Crystal & Symmetry & Theory & Bader partial charge averaged over Mg sites [e] & Bader partial charge averaged over Ni sites [e] & Bader partial charge averaged over In sites [e] \\
\hline
Mg2NiIn2 & #141 & r2SCAN & 1.46 & -1.29 & -0.82 \\